{"compound": "Nb3CN2", "space_group": "Immm", "system": "(001) surface plane, film thickness 14.1 Å", "method": "PBEsol", "work function [eV]": 3.5}
{"compound": "TaWMo2Ge4Si4", "space_group": "Imm2", "method": "r²SCAN", "calculated band gap [eV]": 0.0}
{"compound": "zirconium cobalt selenide (Zr6CoSe2)", "space_group": "P31m", "system": "neutral Va_Zr (11-fold site), 27-atom cell, μi = μi(pure element)", "method": "HSE06", "remark": "doubtful: it includes the strain energy of another functional's geometry", "formation energy [eV]": 2.0}
{"compound": "Hf3S4Se2", "space_group": "P31m", "method": "HSE06+D3(BJ)", "calculated widest gap near the Fermi level [eV]": 1.639, "calculated gap between filled and empty levels [eV]": 1.639}
{"compound": "scandium iridium rhodium boride (Sc2Ir3Rh3B4)", "space_group": "P2/m", "system": "Fe_Ir (site 1 of 2), 1/6 substitution", "method": "r²SCAN", "lattice constant a [Å]": 5.420, "lattice constant b [Å]": 2.917, "lattice constant c [Å]": 9.471, "mean distance from the doped site to its 4 nearest neighbours [Å]": 2.053, "change in volume per atom [%]": -1.803}
{"compound": "Cd5STe3Se", "space_group": "Cm", "method": "r²SCAN", "density [g/cm³]": 6.819, "mean distance to the nearest neighbour [Å]": 2.803, "lattice constant a [Å]": 13.14, "lattice constant b [Å]": 5.902, "lattice constant c [Å]": 9.325, "β of the conventional cell [°]": 134.7}
{"compound": "Cs2I3BrF2", "space_group": "I4mm", "method": "LDA", "volume [Å³ per atom]": 34}
{"compound": "Cd2HgSSe2", "space_group": "Cmc21", "method": "MS1", "hole mass (harmonic mean over directions) [m_e]": 0.208}
{"compound": "Zn4SSeTe2", "space_group": "I-42m", "method": "TASK", "hole mass (harmonic mean over directions) [m_e]": 0.319}
{"compound": "FeCo6Ni2 intermetallic", "space_group": "Immm", "system": "(110) surface plane, film thickness 9.3 Å", "method": "PBEsol", "density of states within about 0.2 eV of the Fermi level [states/eV per atom]": 1.156, "largest spin moment on one atom [μB]": 2.715}
{"compound": "MoCo2Ni intermetallic", "space_group": "I-4m2", "method": "PBEsol", "density of states within about 0.4 eV of the Fermi level [states/eV per atom]": 1.119, "spin polarisation near the Fermi level [%]": -27.00, "largest spin moment on one atom [μB]": 0.716}
{"compound": "Rh5Al intermetallic", "space_group": "Cmmm", "system": "Zn_Al, 1/6 substitution", "method": "HSE06", "density of states within about 0.4 eV of the Fermi level [states/eV per atom]": 0.756}